## ZrSiO₄ in I4₁/amd, complex formed by a substitutional P impurity at the Si site and an O monovacancy, charge +1
r²SCAN results
remark: such values missed their lab check, which had only other elements
initial-state chemical shift of the zirconium 3d binding energy for one atom 2.6 Å from the centre of the defect, referenced to the perfect lattice: 0.39 eV
initial-state chemical shift of the zirconium 3d binding energy for one atom 2.8 Å from the centre of the defect, referenced to the perfect lattice: 0.53 eV
initial-state chemical shift of the zirconium 3d binding energy for one atom 3.6 Å from the centre of the defect, referenced to the perfect lattice: 0.29 eV